{"compound": "charge-compensated Ca-doped Hf0.75Zr0.25O2, space group Pbcn (No. 60), 3.12% cation-site doping, 1.56% of O sites vacant", "system": "relaxed lattice parameters and positions (zero stress), one Hf23Zr8CaO63 SQS, no configurational averaging", "method": "r²SCAN+rVV10", "remark": "not checked against measurements", "smallest pseudocubic lattice constant [Å]": 4.963, "intermediate pseudocubic lattice parameter [Å]": 5.196, "longest pseudocubic lattice constant [Å]": 5.645}
{"compound": "antipolar orthorhombic Pbca ZrO2 with an erbium cation fraction of 6.25% and a compensating oxygen-vacancy concentration of 1.56% of O sites", "system": "coherent with the (111) plane of the polar phase at -2% biaxial strain, in its own most stable orientation, one SQS supercell (Zr30Er2O63)", "method": "r²SCAN", "remark": "not checked against measurements", "smallest pseudocubic lattice constant [Å]": 5.026, "intermediate pseudocubic lattice parameter [Å]": 5.092, "longest pseudocubic lattice constant [Å]": 5.243}
{"compound": "(La, Sc)-codoped ZrO2 in the antipolar Pbca structure (3.12% and 3.12% cation substitution, respectively, with compensating vacancies at 1.56% of O sites)", "system": "relaxed lattice parameters and positions (zero stress), one Zr30LaScO63 SQS, no configurational averaging", "method": "r²SCAN+rVV10", "remark": "not checked against measurements", "smallest pseudocubic lattice constant [Å]": 5.039, "intermediate pseudocubic lattice parameter [Å]": 5.107, "longest pseudocubic lattice constant [Å]": 5.269}
{"compound": "charge-compensated In-doped HfO2, space group Pbcn (No. 60), 6.25% cation-site doping, 1.56% of O sites vacant", "system": "coherent with the (001) plane of the polar phase at 0% biaxial strain, in its own most stable orientation, one SQS supercell (Hf30In2O63)", "method": "r²SCAN", "remark": "not checked against measurements", "smallest pseudocubic lattice constant [Å]": 5.040, "intermediate pseudocubic lattice parameter [Å]": 5.248, "longest pseudocubic lattice constant [Å]": 5.626}
{"compound": "antipolar orthorhombic (Pbca) ZrO2 with Be on 3.12% of the cation sites and compensating vacancies on 1.56% of the O sites", "system": "clamped to the polar phase's (111) plane at -2% biaxial strain, in its own lowest orientation, one quasi-random Zr31BeO63 cell", "method": "r²SCAN", "remark": "not checked against measurements", "smallest pseudocubic lattice constant [Å]": 5.024, "intermediate pseudocubic lattice parameter [Å]": 5.075, "longest pseudocubic lattice constant [Å]": 5.237}
{"compound": "o-Hf0.5Zr0.5O2 (Pca2₁, polar)", "system": "coherent with the (101) plane of the polar phase at -2% biaxial strain, in its own most stable orientation, one SQS supercell (Hf16Zr16O64)", "method": "LDA", "remark": "not checked against measurements", "smallest pseudocubic lattice constant [Å]": 4.897, "intermediate pseudocubic lattice parameter [Å]": 5.005, "longest pseudocubic lattice constant [Å]": 5.198}
{"compound": "vacancy-compensated Sr-doped Pca2₁ Hf0.5Zr0.5O2, Sr on 6.25% of cation sites and vacancies on 3.12% of O sites", "system": "coherent with the (111) plane of the polar phase at 0% biaxial strain, in its own most stable orientation, one SQS supercell (Hf15Zr15Sr2O62)", "method": "GGA-PBEsol", "remark": "not checked against measurements", "smallest pseudocubic lattice constant [Å]": 5.042, "intermediate pseudocubic lattice parameter [Å]": 5.108, "longest pseudocubic lattice constant [Å]": 5.262}
{"compound": "monoclinic (P21/c) Hf0.5Zr0.5O2 with Sc on 12.5% of the cation sites and W on 6.25% of the cation sites", "system": "stress-free, one quasi-random Hf13Zr13Sc4W2O64 cell", "method": "r²SCAN", "remark": "not checked against measurements", "smallest pseudocubic lattice constant [Å]": 5.114, "intermediate pseudocubic lattice parameter [Å]": 5.184, "longest pseudocubic lattice constant [Å]": 5.291}
{"compound": "vacancy-compensated Y-doped Pca2₁ HfO2, Y on 6.25% of cation sites and vacancies on 1.56% of O sites", "system": "coherent with the (001) plane of the polar phase at +2% biaxial strain, in its own most stable orientation, one SQS supercell (Hf30Y2O63)", "method": "r²SCAN+rVV10", "remark": "not checked against measurements", "smallest pseudocubic lattice constant [Å]": 4.977, "intermediate pseudocubic lattice parameter [Å]": 5.135, "longest pseudocubic lattice constant [Å]": 5.350}
{"compound": "antipolar orthorhombic Pbca HfO2 with a scandium cation fraction of 6.25% and a compensating oxygen-vacancy concentration of 1.56% of O sites", "system": "coherent with the (111) plane of the polar phase at -3% biaxial strain, in its own most stable orientation, one SQS supercell (Hf30Sc2O63)", "method": "r²SCAN", "remark": "not checked against measurements", "smallest pseudocubic lattice constant [Å]": 4.960, "intermediate pseudocubic lattice parameter [Å]": 5.024, "longest pseudocubic lattice constant [Å]": 5.174}
{"compound": "antipolar orthorhombic (Pbca) Hf0.5Zr0.5O2 with Si on 6.25% of the cation sites and uncompensated vacancies on 1.56% of the O sites", "system": "stress-free, one quasi-random Hf15Zr15Si2O63 cell", "method": "r²SCAN+rVV10", "remark": "not checked against measurements", "smallest pseudocubic lattice constant [Å]": 4.996, "intermediate pseudocubic lattice parameter [Å]": 5.052, "longest pseudocubic lattice constant [Å]": 5.196}
{"compound": "ZrO2 + 12.5 at.% Ce (cation basis), orthorhombic Pbca, antipolar", "system": "coherent with the (001) plane of the polar phase at -2% biaxial strain, in its own most stable orientation, one SQS supercell (Zr28Ce4O64)", "method": "GGA-PBEsol", "remark": "not checked against measurements", "smallest pseudocubic lattice constant [Å]": 5.000, "intermediate pseudocubic lattice parameter [Å]": 5.184, "longest pseudocubic lattice constant [Å]": 5.295}
{"compound": "antipolar orthorhombic (Pbca) Hf0.5Zr0.5O2 with Sc on 6.25% of the cation sites and W on 3.12% of the cation sites", "system": "stress-free, one quasi-random Zr15Hf14Sc2WO64 cell", "method": "r²SCAN+rVV10", "remark": "not checked against measurements", "smallest pseudocubic lattice constant [Å]": 5.002, "intermediate pseudocubic lattice parameter [Å]": 5.060, "longest pseudocubic lattice constant [Å]": 5.230}
{"compound": "HfO2 in the tetragonal P42/nmc phase with 3.12% magnesium and 6.25% tantalum substitution on the cation sublattice", "system": "relaxed lattice parameters and positions (zero stress), one Hf29Ta2MgO64 SQS, no configurational averaging", "method": "GGA-PBEsol", "remark": "not checked against measurements", "smallest pseudocubic lattice constant [Å]": 5.041, "intermediate pseudocubic lattice parameter [Å]": 5.048, "longest pseudocubic lattice constant [Å]": 5.173}
{"compound": "antipolar orthorhombic (Pbca) Hf0.5Zr0.5O2 with Ca on 6.25% of the cation sites and compensating vacancies on 3.12% of the O sites", "system": "clamped to the polar phase's (111) plane at +2% biaxial strain, in its own lowest orientation, one quasi-random Hf15Zr15Ca2O62 cell", "method": "r²SCAN+rVV10", "remark": "not checked against measurements", "smallest pseudocubic lattice constant [Å]": 5.066, "intermediate pseudocubic lattice parameter [Å]": 5.142, "longest pseudocubic lattice constant [Å]": 5.297}
{"compound": "Al/Ta co-doped orthorhombic Pbcn HfO2 with 6.25% Al and 6.25% Ta on the cation sites", "system": "coherent with the (001) plane of the polar phase at -2% biaxial strain, in its own most stable orientation, one SQS supercell (Hf28Al2Ta2O64)", "method": "r²SCAN", "remark": "not checked against measurements", "smallest pseudocubic lattice constant [Å]": 4.891, "intermediate pseudocubic lattice parameter [Å]": 5.151, "longest pseudocubic lattice constant [Å]": 5.693}
{"compound": "ferroelectric orthorhombic (Pca2_1) ZrO2 with 1.56% uncompensated oxygen vacancies (per O site)", "system": "in-plane lattice fixed to that of the (001)-oriented polar phase under -2% biaxial strain, own lowest-energy orientation, Zr32O63 supercell", "method": "r²SCAN+rVV10", "remark": "not checked against measurements", "smallest pseudocubic lattice constant [Å]": 4.960, "intermediate pseudocubic lattice parameter [Å]": 5.165, "longest pseudocubic lattice constant [Å]": 5.286}
{"compound": "antipolar orthorhombic (Pbca) Hf0.5Zr0.5O2 co-doped with 12.5 cat.% Al and 6.25 cat.% Mo", "system": "relaxed lattice parameters and positions (zero stress), one Hf13Zr13Al4Mo2O64 SQS, no configurational averaging", "method": "GGA-PBEsol", "remark": "not checked against measurements", "smallest pseudocubic lattice constant [Å]": 4.963, "intermediate pseudocubic lattice parameter [Å]": 5.014, "longest pseudocubic lattice constant [Å]": 5.183}
{"compound": "antipolar orthorhombic (Pbca) ZrO2 co-doped with 12.5 cat.% La and 6.25 cat.% W", "system": "relaxed lattice parameters and positions (zero stress), one Zr26La4W2O64 SQS, no configurational averaging", "method": "r²SCAN", "remark": "not checked against measurements", "smallest pseudocubic lattice constant [Å]": 5.133, "intermediate pseudocubic lattice parameter [Å]": 5.170, "longest pseudocubic lattice constant [Å]": 5.331}
{"compound": "antipolar orthorhombic Pbca ZrO2 with a gallium cation fraction of 6.25% and a compensating oxygen-vacancy concentration of 1.56% of O sites", "system": "coherent with the (111) plane of the polar phase at 0% biaxial strain, in its own most stable orientation, one SQS supercell (Zr30Ga2O63)", "method": "GGA-PBEsol", "remark": "not checked against measurements", "smallest pseudocubic lattice constant [Å]": 5.010, "intermediate pseudocubic lattice parameter [Å]": 5.075, "longest pseudocubic lattice constant [Å]": 5.232}
{"compound": "polar orthorhombic Hf0.5Zr0.5O2 (Pca2₁) with N on 3.12% of anion sites, charge-compensated by vacancies on 1.56% of O sites", "system": "coherent with the (111) plane of the polar phase at +2% biaxial strain, in its own most stable orientation, one SQS supercell (Hf16Zr16O61N2)", "method": "r²SCAN+rVV10", "remark": "not checked against measurements", "smallest pseudocubic lattice constant [Å]": 5.085, "intermediate pseudocubic lattice parameter [Å]": 5.110, "longest pseudocubic lattice constant [Å]": 5.302}
{"compound": "polar orthorhombic (Pca21) HfO2 with La on 6.25% of the cation sites and compensating vacancies on 1.56% of the O sites", "system": "clamped to the polar phase's (111) plane at +1% biaxial strain, in its own lowest orientation, one quasi-random Hf30La2O63 cell", "method": "r²SCAN", "remark": "not checked against measurements", "smallest pseudocubic lattice constant [Å]": 5.079, "intermediate pseudocubic lattice parameter [Å]": 5.125, "longest pseudocubic lattice constant [Å]": 5.302}
{"compound": "antipolar orthorhombic (Pbca) HfO2 with Ba on 6.25% of the cation sites and compensating vacancies on 3.12% of the O sites", "system": "clamped to the polar phase's (001) plane at +2% biaxial strain, in its own lowest orientation, one quasi-random Hf30Ba2O62 cell", "method": "r²SCAN", "remark": "not checked against measurements", "smallest pseudocubic lattice constant [Å]": 4.959, "intermediate pseudocubic lattice parameter [Å]": 5.130, "longest pseudocubic lattice constant [Å]": 5.401}
{"compound": "vacancy-compensated Y-doped Pca2₁ ZrO2, Y on 12.5% of cation sites and vacancies on 3.12% of O sites", "system": "coherent with the (001) plane of the polar phase at -2% biaxial strain, in its own most stable orientation, one SQS supercell (Zr28Y4O62)", "method": "GGA-PBEsol", "remark": "not checked against measurements", "smallest pseudocubic lattice constant [Å]": 4.988, "intermediate pseudocubic lattice parameter [Å]": 5.163, "longest pseudocubic lattice constant [Å]": 5.307}